Within r²SCAN, Zr4CuO2 [No. 63] is found to have a permittivity at 633 nm (ε1) of 0.64 and a permittivity at 633 nm (ε2) of 21.
Hf3Rh2CuZn3 [No. 189] was studied in r²SCAN, where its permittivity at 633 nm (ε1) equals 0.27 and its permittivity at 633 nm (ε2) equals 18.
Within r²SCAN, Mg3TiPd4 [P4/mmm] is found to have a permittivity at 633 nm (ε1) of -7.9 and a permittivity at 633 nm (ε2) of 13.
ZrPd2Cu [No. 59] was studied in r²SCAN, where its permittivity at 633 nm (ε1) equals 9.3 and its permittivity at 633 nm (ε2) equals 20.